- La₂YBiTe₂ [C2]: r2SCAN+SOC mean density of states in a window of roughly ±0.4 eV centred on EF 0.569 states/eV per atom